Within HISS, an As dangling bond (backed by one As, one Ga and one In) with added S near the interface of Al2O3 on As-terminated In0.5Ga0.5As(001) (0.9 Å into the In0.5Ga0.5As from interface 1, the upper As-terminated (001) face of In0.5Ga0.5As against Al2O3) (remark: one site in one model; the site was built around H, so may be tight; a lower structure may be missing; the passivant also bonds to other atoms; not checked against measurements) is found to have a sulfur binding energy (positive when bound, relative to the free atom) for a charge-conserving reaction at q = -1 of 3.79 eV, a binding energy relative to an isolated S atom with the Fermi level at midgap of In0.5Ga0.5As (positive = bound) of 3.79 eV and a binding energy with respect to free atomic sulfur for a Fermi level at the In0.5Ga0.5As conduction-band edge (positive means favourable) of 3.79 eV.
V_O+S near the SiO2/Si0.5Ge0.5(001) interface, with the Si0.5Ge0.5 strained to Si (at a depth of 0.3 Å in the Si0.5Ge0.5 from interface 1) was studied in DFT-HSE06 (remark: one site in one model; not checked against measurements), where its sulfur binding energy (positive when bound, relative to the free atom) for a charge-conserving reaction at q = 0 equals 4.73 eV, its S BE w.r.t. isolated atom (Fermi level at Si0.5Ge0.5 VB maximum, positive = bound) equals 4.73 eV, its binding energy relative to an isolated S atom with the Fermi level at midgap of Si0.5Ge0.5 (positive = bound) equals 4.73 eV and its binding energy with respect to free atomic sulfur for a Fermi level at the Si0.5Ge0.5 conduction-band edge (positive means favourable) equals 4.73 eV.
Within HISS, a Si dangling bond (backed by two O and one Si) with added S near the interface of SiO2 on Si(001) (model 2) (0.9 Å into the a-SiO2 from interface 1) (remark: one site in one model; a nearby site is lower; a lower state of another sort isn't counted; the site was built around H, so may be tight; a lower structure may be missing; the passivant also bonds to other atoms; includes a wider rearrangement of the stack; not checked against measurements) is found to have a sulfur binding energy (positive when bound, relative to the free atom) for a charge-conserving reaction at q = -1 of 4.90 eV.
A Si dangling bond (backed by two Si and one Ge, a centre of the Pb family) with added S near the interface of SiO2 on pseudomorphic Si0.75Ge0.25(001) with the in-plane lattice constant of Si (at a depth of 0.9 Å in the Si0.75Ge0.25 from interface 1) was studied in DFT-r2SCAN (remark: one site in one model; the site was built around H, so may be tight; a lower structure may be missing; not checked against measurements), where its sulfur binding energy (positive when bound, relative to the free atom) for a charge-conserving reaction at q = 0 equals 3.55 eV, its sulfur binding energy (positive when bound, relative to the free atom) for a charge-conserving reaction at q = -1 equals 3.96 eV, its S BE w.r.t. isolated atom (Fermi level at Si0.75Ge0.25 VB maximum, positive = bound) equals 3.62 eV, its binding energy relative to an isolated S atom with the Fermi level at midgap of Si0.75Ge0.25 (positive = bound) equals 3.91 eV and its binding energy with respect to free atomic sulfur for a Fermi level at the Si0.75Ge0.25 conduction-band edge (positive means favourable) equals 3.96 eV.
Within DFT-r2SCAN, an O vacancy with added S near the interface of amorphous HfO2 on amorphous InGaZn4O7 (0.2 Å into the amorphous HfO2 from interface 1) (remark: one site in one model; the defect moves or rebonds away from this site; a lower structure may be missing; the passivant doesn't stay bonded at the defect; includes a wider rearrangement of the stack; an unsure charge correction; its depth differs with its charge; not checked against measurements) is found to have an energy required to remove the S atom to a free atom, with the Fermi level at the VBM of amorphous InGaZn4O7 of 6.66 eV and an energy released on binding a free S atom, with the Fermi level at mid-gap of amorphous InGaZn4O7 of 4.02 eV.